DFT results

formula  case  functional  remark  result
ZnO (wurtzite, P6_3mc)  (0001) film, -2% biaxial strain, lowest-barrier unconstrained switching path found, 48 f.u.  HSE06 on r2SCAN+rVV10 geometries  -  calculated energy gap (at the transition state) 2.54 eV
non-polar orthorhombic (Pbcn) HfO2 with Ce on 6.25% of the cation sites  clamped to the polar phase's (111) plane at +2% biaxial strain, in its own lowest orientation, one quasi-random Hf30Ce2O64 cell  HSE06 on r2SCAN+rVV10 geometries  not checked against measurements  calculated energy gap (counting any defect levels) 4.05 eV
tetragonal (P42/nmc) Hf0.5Zr0.5O2 with Cr on 6.25% of the cation sites and compensating vacancies on 1.56% of the O sites  stress-free, one quasi-random Hf15Zr15Cr2O63 cell  r2SCAN+rVV10  not checked against measurements; the tetragonal cell is distorted, and is tetragonal only on average  calculated energy gap (counting any defect levels) 2.10 eV
Y–Sc co-doped polar o-phase HfO₂ (Pca2_1) with Y on 3.12% and Sc on 3.12% of cation sites, compensated by vacancies on 1.56% of O sites  fully relaxed Hf₃₀YScO₆₃ supercell, one special quasi-random structure  HSE06 on r2SCAN+rVV10 geometries  not checked against measurements  calculated energy gap (counting any defect levels) 5.08 eV
h-BN-like bulk AlN (layers kept flat) with 8.33 cat.% B overall and alternating B-containing and B-free basal planes  Al₄₄B₄N₄₈ supercell, cell shape and volume relaxed to zero stress  HSE06 on r2SCAN+rVV10 geometries  this method missed its lab check  calculated energy gap (counting any defect levels) 4.78 eV
cubic zinc-blende GaN with 16.7% of the cations substituted by Sr and 16.7% by Zr  fully relaxed Ga₃₂Sr₈Zr₈N₄₈ supercell, one special quasi-random structure  LDA  the same calculation in HSE06 missed its lab check  calculated energy gap (counting any defect levels) 1.33 eV
mirror-symmetric WSe₂/MoSe₂/WSe₂ trilayer in the AbA/BcB/AbA configuration  stacking sequence read from the bottom up, capital letters denote anions, lattice-matched by strain  HSE06 on r2SCAN+rVV10 geometries  not checked against measurements  calculated energy gap 1.61 eV
wurtzite Zn0.67Mg0.33O with Ge on 2.08% of the cation sites and compensating vacancies on 2.08% of the cation sites  stress-free, one quasi-random Zn30Mg16GeO48 cell  HSE06 on r2SCAN+rVV10 geometries  this method missed its lab check  calculated energy gap (counting any defect levels) 2.89 eV
vacancy-compensated In-doped Pca2₁ Hf₀.₅Zr₀.₅O₂, In on 18.8% of cation sites and vacancies on 4.69% of O sites  fully relaxed Hf₁₃Zr₁₃In₆O₆₁ supercell, one special quasi-random structure  HSE06  not checked against measurements; the polar phase is strongly distorted; a more distorted form of the stress-free polar phase is lower  calculated energy gap (counting any defect levels) 4.72 eV
gadolinium-doped Ga₀.₇₅Sc₀.₂₅N, hexagonal BN-like polymorph with planarity enforced, 2.08% cation-site doping  fully relaxed Ga₃₅Sc₁₂GdN₄₈ supercell, one special quasi-random structure  r2SCAN  the same calculation in HSE06 missed its lab check; 4f levels left out  calculated energy gap (counting any defect levels) 1.92 eV
vacancy-compensated Be-doped Pca2₁ HfO₂, Be on 3.12% of cation sites and vacancies on 1.56% of O sites  (001) film, +2% epitaxial strain, one Hf₃₁BeO₆₃ SQS supercell  r2SCAN  not checked against measurements  calculated energy gap (counting any defect levels) 4.27 eV
perovskite-structured SrTiO₃  epitaxial (110) film at +3% misfit strain, monoclinic Cc  r2SCAN+rVV10  not checked against measurements  calculated energy gap 2.62 eV
perovskite SrTiO3 with 1 Mg for Ti and 1 O vacancy in 4 formula units  lowest arrangement found, stress-free, space group Pm  HSE06 on r2SCAN+rVV10 geometries  not checked against measurements  calculated energy gap 3.24 eV
nonpolar layered hexagonal Al₀.₆₇Sc₀.₃₃N with its layers held flat and beryllium substituting for 8.33% of the cations and oxygen for 8.33% of the anions  fully relaxed Al₂₈Sc₁₆Be₄N₄₄O₄ supercell, one special quasi-random structure  LDA  the same calculation in HSE06 missed its lab check  calculated energy gap (counting any defect levels) 1.49 eV
tetragonal Hf₀.₅Zr₀.₅O₂ (P42/nmc) whose cation sites are 12.5% Gd and 6.25% Ti and whose O sites are 3.12% vacant for charge compensation  fully relaxed Hf₁₃Zr₁₃Gd₄Ti₂O₆₂ supercell, one special quasi-random structure  r2SCAN  not checked against measurements; the tetragonal cell is distorted, and is tetragonal only on average; 4f levels left out  calculated energy gap (counting any defect levels) 3.82 eV
vacancy-compensated Be-doped Pca2₁ HfO₂, Be on 3.12% of cation sites and vacancies on 1.56% of O sites  stress-free, single Hf₃₁BeO₆₃ special quasirandom structure, lowest-barrier path found without constraints for polarization reversal in 32 formula units  HSE06 on r2SCAN+rVV10 geometries  -  calculated energy gap (at the transition state) 6.01 eV